DFT results

CrLa2O6 (C2/c), temperature: 600 by Boltzmann equation in PET-OMat, on a structure that the potential relaxed and DFT didn't -> avg. phonon linewidth/frequency (600 K, BTE, ML potential) 9.05 %
Sc4Nd3CaTe8 (P-3m1) by r²SCAN -> ρ 5.97 g/cc, signed distance to the hull of all other phases (positive above) 38 meV atom⁻¹, electronic density of states at the Fermi level N(EF) 0.56 per eV per atom
IrLaCa4 (I4/m), wavelength: 633, thickness: 10 by GGA-PBEsol -> mean absorption cross section per unit volume of a small sphere in water at wavelengths from 400 to 700 nm 36.6 μm² per μm³, mean absorption cross section per unit volume of a small sphere in water at wavelengths from 700 to 1350 nm 6.5 μm² per μm³, mean imaginary relative permittivity ε″ due to interband transitions in the 800–2500 nm range 31.3
Sc2Co2Ca5O12 (C2) by r2SCAN+U (remark: the magnetic order is undecided) -> maximum local magnetic moment 1.02 μ_B, μ_0M_s 0.00 T, energy of the lowest non-ferromagnetic order relative to the ferromagnetic state 0.0 meV per magnetic atom